Calculated properties

compound; system; theory; remark; Gibbs free energy change for the reaction at 25 °C [kJ/mol]
aqueous reaction HOOCCOOH + W(O)2(OH)(OW(O)2(OH)) → W(O)2(OH)(OC(O)(C(O)(OH))) + W(O)2(OH)2; purely implicit solvation in pure water, undissociated molecules at 1 M; ωB97M-V/C-PCM//B3LYP-D4; checked against only a few measurements; 35.3